{"formula": "amorphous HfO2 surface bearing 6.7 OH groups per nm²", "case": "HfCl4 adsorbed on a full inhibitor layer of trichloro(propyl)silane (bound by Si(nPr)Cl3 + H* → SiC3H7Cl2* + HCl; 2.5 per nm²), less one molecule per cell,, slab cell with a surface area of 1.19 nm²", "xc": "transition-state theory on r2SCAN+rVV10", "remark": "not checked against measurements; one patch of a glass that a learned potential made; with estimated vibrations", "molecular desorption activation energy from the local Arrhenius slope at 250 °C [eV]": 1.88, "log10 of the desorption prefactor of the molecularly adsorbed species in s⁻¹ at 250 °C": 18.4, "log10 of the first-order rate constant for molecular desorption in s⁻¹ at 150 °C": -4.0, "log10 of the first-order rate constant for molecular desorption in s⁻¹ at 250 °C": 0.3, "log10 of the first-order rate constant for molecular desorption in s⁻¹ at 350 °C": 3.2}